When an ordered alloy with Pt on 1 of 16 Ru sites in Ru in P63/mmc (neutral Ru15Pt cell of symmetry P-6m2, in tension along [0001], other stresses relaxed) is calculated with r2SCAN, the true tensile stress (at 1% tensile strain) is 5.65 GPa, the true tensile stress (at 2.5% tensile strain) is 13.6 GPa, the true tensile stress (at 5% tensile strain) is 25.4 GPa, the true tensile stress (at 7.5% tensile strain) is 34.6 GPa, the true tensile stress (at 8.8% tensile strain) is 37.6 GPa and the true tensile stress (at 10% tensile strain) is 38.6 GPa.